DFT results

compound, symmetry, case, method, calculated band gap Eg [eV]
In₃Ga₃Al₂N₈, Cm, -, HSE03, 1.66
ZnSnSb₂, -, "(110)-oriented film, roughly 9 Å in thickness, outermost Sb sites occupied by As", HSE06@PBE, 0.72
TiSn₃S₇Se, Cm, -, r2SCAN+rVV10, 0.67
GaCCl, P3̄m1, "nanosheet, 2-layer", DFT-LDA, 0.00
Na₄SrCaV₈O₂₄, P422, -, DFT-LDA, 2.84
GeSiO₄, P2₁/c, -, DFT-LDA, 2.98
In3Al2As4Sb, Cm, "(010) surface, 4.3 Å film", HSE06+D3(BJ), 2.25
YAlO₃, R3̄c, "(112̄0) surface plane, 10.5 Å slab", GGA-PBEsol, 4.11